Computed values

r2SCAN meta-GGA run on amorphous InZnO_x (In/Zn = 1/3), O atom (bonded to 2 In and 1 Zn; to 3 In and 1 Zn without the defect; 2.62 Å from the defect) at an O vacancy holding one H (charge -1; as H on metal; the missing O was bonded to 3 In and 1 Zn; nearest metals Zn at 1.8 Å, In at 1.9 Å, Zn at 2.0 Å, In at 2.8 Å and In at 3.7 Å) (remark: such values missed their lab check; a learned potential made the glass; it may ionize in a larger cell; metals trap two of the electrons, and in HSE06 such forms are almost never as stable as charge +1; includes a lasting rearrangement of the glass) finished: nuclear quadrupole coupling constant C_Q of ¹⁷O = 3.80 MHz, quadrupole asymmetry parameter η = 0.70